Task: estimate the r²SCAN result for PdPtGe (space group P-62m).
Answer: shear modulus 45.4 GPa, Young's modulus 126 GPa, Poisson ratio 0.39, density 13.5 g/cm³, hydrostatic bulk modulus 185 GPa and universal anisotropy index 0.92

Q: What does r2SCAN+rVV10 give for Sr3Ce2HfAs6 (space group C2/m)?
A: The field gradient Vzz (Hf) is 0.48 ×10²¹ V/m², the field gradient's asymmetry (Hf) is 0.19, the quadrupole coupling size (Hf) is 39.3 MHz and the highest NQR line (Hf) is 8.39 MHz.

Q: What does r²SCAN give for Ag₂Zn₂Sn (space group P4/mbm) (remark: metallic, and in good metals electrons carry most of the heat)?
A: The bulk over shear modulus is 4.89, the longitudinal sound speed is 3.48 km/s, the transverse sound speed is 1.39 km/s, the mean sound speed is 1.58 km/s, the Debye temperature is 179 K and the minimum lattice thermal conductivity is 0.50 W/(m K).

Task: estimate the r2SCAN+rVV10 result for CsTaPS₆ (space group P2₁/c).
Answer: computed least direct gap with spin-orbit coupling 1.95 eV

Task: estimate the r2SCAN+rVV10 result for Rb₂Tc₃Se₆ (space group C2/c).
Answer: computed band gap 1.08 eV

Q: What does r2SCAN+rVV10 give for Tl₃Np₂VSe₆ (space group C2/m)?
A: The states at the Fermi level is 0.18 per eV per atom.

Task: estimate the r²SCAN result for the 121Sb Mössbauer resonance in Ti₆Pd₅Sb (space group Cmmm).
Answer: isomer shift against InSb (Sb) 1.95 mm/s, quadrupole coupling (Sb) 6.59 mm/s, field gradient Vzz (Sb) -15.0 ×10²¹ V/m² and field gradient's asymmetry (Sb) 0.11

Q: What does r²SCAN give for TiPt₆Cu₃ (space group P2₁/m)?
A: The mean Bader charge (Ti) is 1.67 e, the mean Bader charge (Pt) is -0.47 e and the mean Bader charge (Cu) is 0.38 e.

Task: estimate the r²SCAN result for Sc4CoSe (space group Pnma).
Answer: electrons per atom (filled shells, Sc 3d) 1.9, band centre from the Fermi level (filled shells, Sc 3d) -1.50 eV, electrons per atom (filled shells, Co 3d) 8.0, band centre from the Fermi level (filled shells, Co 3d) -1.81 eV, electrons per atom (filled shells, Se 4p) 4.7 and band centre from the Fermi level (filled shells, Se 4p) -4.93 eV

Q: What does r²SCAN give for MgAlCrS4 (space group Imma)?
A: The elastic constant (C44) is 53.5 GPa, the elastic constant (C55) is 55.6 GPa and the elastic constant (C66) is 22.3 GPa.

Task: estimate the r²SCAN result for Ba2Ga3Al (space group Fmmm).
Answer: absorption of a small sphere in water (400 to 700 nm) 15 μm²/μm³ and absorption of a small sphere in water (700 to 1350 nm) 7.1 μm²/μm³

Q: What does r²SCAN give for quadruple perovskite NaCu₃V₄O₁₂?
A: The states at the Fermi level is 0.24 per eV per atom.

Task: estimate the r2SCAN+rVV10 result for CdTlSb (space group Pnma).
Answer: mean Bader basin volume (Cd) 22.4 Å³, mean Bader basin volume (Tl) 30.1 Å³ and mean Bader basin volume (Sb) 33.6 Å³

Task: estimate the r2SCAN+U result for o-thulium manganite.
Answer: electron density of states mass 1.9 m_e, effective density of conduction states at 300 K 6.4e+19 per cm³, distance to the next conduction band of its spin 0.34 eV, distance to the conduction bottom of the other spin 1.90 eV, hole mass 2.5 m_e and hole density of states mass 2.7 m_e

Task: estimate the r2SCAN+rVV10 result for C₁₈H₁₆BrN (space group P-1).
Answer: hole mass (along [110]) 19 m_e

Q: What does r²SCAN give for RaMnO3 (space group P63/mmc)?
A: The mean field temperature is 557 K and the Curie Weiss temperature is -521 K.

Task: estimate the r2SCAN+rVV10 result for Eu₂SeI₂ (space group R-3m).
Answer: hole mass (in the ab plane) 4.2 m_e and hole mass (along c) 36 m_e

Task: estimate the r2SCAN+U result for Ta₂MoO₆ (space group P-31m).
Answer: bulk modulus 192 GPa

Q: What does r2SCAN+U+rVV10 give for PbMnCl6 (space group C2/c)?
A: The electron density of states mass is 1.4 m_e, the effective density of conduction states at 300 K is 4e+19 per cm³, the distance to the next conduction band of its spin is 0.04 eV, the distance to the conduction bottom of the other spin is 1.70 eV, the hole mass is 3.9 m_e and the hole density of states mass is 3.6 m_e.

Q: What does r²SCAN give for Pd₈SiAs₂ (space group C2/m)?
A: The elastic constant (C46) is 3.5 GPa.

Q: What does r2SCAN+rVV10 give for lithium zirconium chloride (space group P-31c)?
A: The electrons per atom (filled shells, Zr 4d) is 2.4, the electrons per atom (filled shells, Cl 3p) is 5.5 and the band centre from the valence band top (filled shells, Cl 3p) is -1.42 eV.

Q: What does r²SCAN give for MgZrIn₂ (space group P4/mmm)?
A: The formation energy is -0.37 eV/atom.

Task: estimate the r2SCAN+U result for V₅P₆O₂₄Te (space group P1).
Answer: formation energy -2.37 eV/atom

Q: What does r²SCAN give for ScMg₂Ag (space group Cmcm)?
A: The interband ε2 (3 eV) is 9.1 and the interband ε2 (5 eV) is 4.4.